r2SCAN+rVV10 gives ZrRhSbSe$_{5}$ (space group Pm) an atomic volume of 24 Å³ per atom.